HSE06 on r²SCAN geometries predicts that an O atom (bonded to 1 In, 2 Ga and 1 Zn; 2.90 Å from the defect) at interstitial H (charge +1; as a hydroxyl; nearest metals Ga at 2.4 Å, Zn at 2.6 Å, Ga at 2.6 Å, In at 2.7 Å and In at 2.7 Å) in non-crystalline InGaZnO4 formed by cooling at 270 kelvin per picosecond (remark: such values missed their lab check; a learned potential made the glass) has a quadrupole coupling C_Q of ¹⁷O of -3.18 MHz. r²SCAN+rVV10 gives the reaction O-H* + Hf(NEtMe)4 → O-Hf(NEtMe)3* + HNEtMe (first ligand exchange) on α-cristobalite SiO2(101) with 4.9 single silanols per nm² (1.63 nm² cell) (remark: this method missed its lab check on barriers; a barrierless path may exist; a lower path may exist; other bonds change too) a reverse barrier (from the adsorbed products) of 1.72 eV and an overall barrier (largest rise from any state to a later one, desorption included) of 0.29 eV.